DFT results

According to HSE06-D3(BJ)//r²SCAN+rVV10, tricarbonyl(cycloheptatriene)molybdenum adsorbed on a full inhibitor layer of butylphosphonic acid (bound by BuPO3H2 + OH* → PC4H10O3* + H2O; 5.4 per nm²), less one molecule per cell, on amorphous Al2O3 with 7.2×10¹⁴ OH/cm² (supercell area of 1.11 nm²) (remark: not checked against measurements; one patch of a glass that a learned potential made; the reference layer relaxed to a lower form; the slab has a lower form) has a molecular adsorption energy (negative if bound) of -0.75 eV.
At the rev-vdW-DF2//r²SCAN+rVV10 level, HfI4 adsorbed on a full inhibitor layer of butylphosphonic acid (bound by BuPO3H2 → PC4H10O3* + ½ H2; 5.7 per nm²), less one molecule per cell, on Ru (0001), bare (supercell area of 1.57 nm²) (remark: not checked against measurements; the reference layer relaxed to a lower form) shows a molecular adsorption energy (negative if bound) of -0.46 eV.
At the r²SCAN+rVV10 level, tricarbonyl(trimethylenemethane)ruthenium adsorbed on a full inhibitor layer of acetic acid (bound by AcOH → C2H3O2* + ½ H2; 5.6 per nm²) on clean TiN(100) (supercell area of 1.78 nm²) (remark: not checked against measurements) shows a molecular adsorption energy (negative if bound) of -0.49 eV.
At the r²SCAN+rVV10 level, tricarbonyl(trimethylenemethane)ruthenium adsorbed on a full inhibitor layer of acetic acid (bound by AcOH + OH* → C2H3O2* + H2O; 3.8 per nm²), less one molecule per cell, on native-oxide model for ruthenium consisting of a disordered RuO2 layer on Ru(0001) with 3.8 OH per square nanometre (supercell area of 1.57 nm²) (remark: not checked against measurements; one patch of a glass that a learned potential made; the reference layer relaxed to a lower form) shows a molecular adsorption energy (negative if bound) of -0.82 eV.
At the optB88-vdW//r²SCAN+rVV10 level, MoCl5 adsorbed on a full inhibitor layer of aniline (bound by aniline + OH* → C6H6N* + H2O; 4.2 per nm²), less one molecule per cell, on Cu2O(100) with bridging OH at an areal density of 5.6/nm², standing in for copper's native oxide (supercell area of 1.43 nm²) (remark: not checked against measurements; the adsorbed precursor is ionized, so this holds only at about one per cell) shows a molecular adsorption energy (negative if bound) of -1.78 eV.
According to r²SCAN+rVV10, Mo(C6H6)2 adsorbed on bare C54-TiSi2(001) slab (supercell area of 1.57 nm²) (remark: not checked against measurements; a lower, reacted state exists; a structure isn't fully relaxed; the slab has a lower form) has a molecular adsorption energy (negative if bound) of -0.94 eV.
At the optB88-vdW//r²SCAN+rVV10 level, HfCl4 adsorbed on a full inhibitor layer of pyridine (bound by pyridine + H* → C5H6N*; 1.4 per nm²), less one molecule per cell, on amorphous TiO2 with 4.1×10¹⁴ OH/cm² (supercell area of 1.46 nm²) (remark: not checked against measurements; one patch of a glass that a learned potential made) shows a molecular adsorption energy (negative if bound) of -2.29 eV.
According to optB88-vdW//r²SCAN+rVV10, tricarbonyl(trimethylenemethane)ruthenium adsorbed on a full inhibitor layer of aniline (bound by aniline → C6H6N* + ½ H2; 2.0 per nm²), less one molecule per cell, on bare W(110) (1.48 nm² cell) (remark: not checked against measurements; the adsorbed molecule has taken so much charge that it has all but reacted) has a molecular adsorption energy (negative if bound) of -5.19 eV.
At the r²SCAN+rVV10 level, HfCl4 adsorbed on a full inhibitor layer of hexanethiol (bound by HexSH → C6H13S* + ½ H2; 6.1 per nm²), less one molecule per cell, on Cu (111), bare (supercell area of 1.48 nm²) (remark: not checked against measurements) shows a molecular adsorption energy (negative if bound) of -0.49 eV.
According to rev-vdW-DF2//r²SCAN+rVV10, butylphosphonic acid adsorbed on Mo (110), bare (supercell area of 1.12 nm²) (remark: this method missed its lab check on desorption) has a molecular adsorption energy (negative if bound) of -1.75 eV.
According to ωB97M-V//r²SCAN+rVV10, aniline adsorbed on (101) surface of α-cristobalite SiO2 with 4.9 Si–H bonds per nm² (supercell area of 1.63 nm²) (remark: not checked against measurements) has a molecular adsorption energy (negative if bound) of -0.51 eV.
At the rev-vdW-DF2//r²SCAN+rVV10 level, tetrakis(dimethylamido)hafnium adsorbed on a full inhibitor layer of butanethiol (bound by BuSH + OH* → C4H9S* + H2O; 3.3 per nm²), less one molecule per cell, on amorphous HfO2 with 6.7×10¹⁴ OH/cm² (supercell area of 1.19 nm²) (remark: not checked against measurements; one patch of a glass that a learned potential made) shows a molecular adsorption energy (negative if bound) of -0.66 eV.